DFT results

a-SiO₂ with an OH site density of 4.1 sites/nm², reaction O-H* + Ru(EtCp)2 → O-Ru(EtCp)* + EtCpH (Ru(EtCp)2 = bis(ethylcyclopentadienyl)ruthenium) at a full inhibitor layer of butanoic acid (bound by nPrCOOH + OH* → C4H7O2* + H2O; 3.4 per nm²), 1.45 nm² cell | rev-vdW-DF2//r²SCAN+rVV10 (remark: not checked against measurements; a higher saddle may lie on the way; one patch of a glass that a learned potential made; the slab has a lower form) | ΔE‡ relative to the separated reactants: 3.38 eV | activation barrier from the adsorbed state: 4.19 eV
a-Si₃N₄ surface bearing 4.3 NH₂ groups and 4.3 NH groups per nm², reaction [C4H10N]H* + HfCp(NMe2)3 → [C4H10N]Hf(C5H5)(NMe2)2* + HNMe2 (HfCp(NMe2)3 = (cyclopentadienyl)tris(dimethylamido)hafnium) at a full inhibitor layer of butylamine (bound by BuNH2 → C4H11N*; 1.7 per nm²), less one molecule per cell,, 1.16 nm² cell | rev-vdW-DF2//r²SCAN+rVV10 (remark: not checked against measurements; its edge-sharing tetrahedra may be unusually reactive; one patch of a glass that a learned potential made; the slab has a lower form) | ΔE‡ relative to the separated reactants: -0.34 eV | activation barrier from the adsorbed state: 0.72 eV | energy of the adsorbed products relative to the separated reactants: -0.57 eV | overall energy change of reaction from isolated reactants to isolated products: -0.62 eV
amorphous HfO2 with 6.7 F per nm², reaction MoF6 → MoF5* + F* (with one of the surface's O pulled off it and onto the Mo in the product's settled form), 1.19 nm² cell | HSE06-D3(BJ)//r²SCAN+rVV10 (remark: r2SCAN+rVV10 missed its lab check on barriers; one patch of a glass that a learned potential made; the slab has a lower form) | ΔE‡ relative to the separated reactants: -1.42 eV
bare Mo(110) surface, reaction [C4H9S]* + MoCp2H2 → H* + [C4H9S]MoH(C5H5)2* (MoCp2H2 = bis(cyclopentadienyl)dihydridomolybdenum) at a full inhibitor layer of butanethiol (bound by BuSH → C4H9S* + ½ H2; 5.9 per nm²), less one molecule per cell,, 1.54 nm² cell | optB88-vdW//r²SCAN+rVV10 (remark: not checked against measurements; the top may be a constrained point on the way into the layer) | ΔE‡ relative to the separated reactants: 0.22 eV
bare W(110) surface, reaction [C4H10O3P]H* + MoOCl4 → [C4H10O3P]MoOCl3* + HCl at a full inhibitor layer of butylphosphonic acid (bound by BuPO3H2 → PC4H10O3* + ½ H2; 5.4 per nm²), 1.48 nm² cell | rev-vdW-DF2//r²SCAN+rVV10 (remark: not checked against measurements; from a constrained structure, not a true saddle; its electronic state is in doubt) | ΔE‡ relative to the separated reactants: 1.40 eV
bare TiN(100), reaction [CH3O]* + Mo(NtBu)2(NMe2)2 → NMe2* + [CH3O]Mo(NtBu)2(NMe2) (Mo(NtBu)2(NMe2)2 = bis(tert-butylimido)bis(dimethylamido)molybdenum) at a full inhibitor layer of trimethoxy(propyl)silane (bound by Si(nPr)(OMe)3 → SiC5H13O2* + CH3O*; 1.7 per nm²), 1.78 nm² cell | optB88-vdW//r²SCAN+rVV10 (remark: not checked against measurements; a higher saddle may lie on the way; an unconfirmed saddle) | ΔE‡ relative to the separated reactants: 0.94 eV
a-Al₂O₃ with an OH site density of 7.2 sites/nm², reaction O-H* + MoO2Cl2 → O-MoO2Cl* + HCl at a full inhibitor layer of iodoethane (bound by EtI + H* → C2H5* + HI; 4.5 per nm²), less one molecule per cell,, 1.11 nm² cell | rev-vdW-DF2//r²SCAN+rVV10 (remark: not checked against measurements; one patch of a glass that a learned potential made; the slab has a lower form) | ΔE‡ relative to the separated reactants: -0.21 eV | activation barrier from the adsorbed state: 0.63 eV | energy of the adsorbed products relative to the separated reactants: -0.62 eV | overall energy change of reaction from isolated reactants to isolated products: -0.36 eV
bare Co(0001) surface, reaction Ru(EtCp)2 → C14H17Ru* + H* (by C-H scission; Ru(EtCp)2 = bis(ethylcyclopentadienyl)ruthenium) at a full inhibitor layer of acetylacetone (enol) (bound by Hacac → C5H7O2* + ½ H2; 2.7 per nm²), less one molecule per cell,, 1.47 nm² cell | rev-vdW-DF2//r²SCAN+rVV10 (remark: not checked against measurements; an unconfirmed saddle; the inhibitors move aside, over an unknown barrier) | ΔE‡ relative to the separated reactants: -0.09 eV | activation barrier from the adsorbed state: 0.75 eV | shift of the transition-state energy by the inhibitor, inhibited less uninhibited surface, each at its best site: 0.30 eV
silicon-rich hydrogenated amorphous silicon nitride (SiN:H) with 13% H (modelled as Si52N56H16), reaction Si-H + HF → Si-F + H2 of one molecule with one Si-H bond, at one 1.48 Å bond picked as typical, with the attacked Si bonded to 1 H and 3 N, and the leaving H to 1 Si | PBE0-D3(BJ) on r²SCAN+rVV10 geometries (remark: barely checked against measurements; the glass is a bond-switching model; probably about 0.2 eV too low, to judge by coupled cluster on molecules) | energy of the transition state with respect to the separated reactants (free molecule and glass): 1.37 eV | activation energy relative to the molecule's lowest-energy state next to the bond: 1.77 eV
a-Ta₂O₅ with an OH site density of 4.7 sites/nm², reaction HfCp(OMe)3 → HfC8H14O3(H)* (in which the surface's O-H bond parts, with what it took from the surface in brackets; HfCp(OMe)3 = (cyclopentadienyl)trimethoxohafnium), 1.27 nm² cell | r²SCAN+rVV10 (remark: this method missed its lab check on barriers; from a constrained structure, not a true saddle; one patch of a glass that a learned potential made; the slab has a lower form) | ΔE‡ relative to the separated reactants: -2.15 eV
hydrogenated amorphous silicon carbide (SiC:H) with 42% H (modelled as Si40C44H60), reaction Si-H + H2 → Si-H + H2 of one molecule with one Si-H bond, at one 1.48 Å bond picked as typical, with the attacked Si bonded to H at 1.48, C at 1.85, C at 1.87 and C at 1.89 Å, and the leaving H to 1 Si | rev-vdW-DF2 on r²SCAN+rVV10 geometries (remark: barely checked against measurements; the glass is a bond-switching model; other bonds change too; probably about 0.2 eV too low, to judge by coupled cluster on molecules) | energy of the transition state with respect to the separated reactants (free molecule and glass): 2.71 eV | activation energy relative to the molecule's lowest-energy state next to the bond: 2.82 eV
hydroxylated m-ZrO₂(1̄11) with 4.5 × 10¹⁴ bridging OH/cm², reaction Si(nPr)(OMe)3 → Si(nPr)(OMe)2* + OMe* (Si(nPr)(OMe)3 = trimethoxy(propyl)silane), 1.33 nm² cell | rev-vdW-DF2//r²SCAN+rVV10 (remark: r2SCAN+rVV10 missed its lab check on barriers) | ΔE‡ relative to the separated reactants: -1.21 eV
bare Cu(111) surface, reaction [C5H7N2]* + Ru(tmm)(CO)3 → [C5H7N2]Ru(tmm)(CO)2* + CO (Ru(tmm)(CO)3 = tricarbonyl(trimethylenemethane)ruthenium) at a full inhibitor layer of 1,3-dimethylimidazol-2-ylidene (bound by IMe → C5H7N2* + ½ H2; 3.4 per nm²), 1.48 nm² cell | rev-vdW-DF2//r²SCAN+rVV10 (remark: not checked against measurements; from a constrained structure, not a true saddle) | ΔE‡ relative to the separated reactants: 3.81 eV | activation barrier from the adsorbed state: 4.18 eV
a-TiO₂ with an OH site density of 4.1 sites/nm², reaction O-[C3H9Si]* + MoO2Cl2 → O-MoOCl2(O[C3H9Si])* at a full inhibitor layer of (dimethylamino)trimethylsilane (bound by SiMe3(NMe2) + H* → SiC3H9* + C2H7N; 3.4 per nm²), less one molecule per cell,, 1.46 nm² cell | rev-vdW-DF2//r²SCAN+rVV10 (remark: not checked against measurements; one patch of a glass that a learned potential made) | ΔE‡ relative to the separated reactants: 0.88 eV | activation barrier from the adsorbed state: 1.53 eV | energy of the adsorbed products relative to the separated reactants: -0.59 eV
bare Ru(0001) surface, reaction HfCp(NMe2)3 → Hf(C5H5)(NMe2)2* + NMe2* (HfCp(NMe2)3 = (cyclopentadienyl)tris(dimethylamido)hafnium) at a full inhibitor layer of acetylacetone (enol) (bound by Hacac → C5H7O2* + ½ H2; 2.5 per nm²), 1.57 nm² cell | optB88-vdW//r²SCAN+rVV10 (remark: not checked against measurements; an unconfirmed saddle; the inhibitors move aside, over an unknown barrier) | ΔE‡ relative to the separated reactants: 1.62 eV | activation barrier from the adsorbed state: 2.83 eV | shift of the transition-state energy by the inhibitor, inhibited less uninhibited surface, each at its best site: 3.33 eV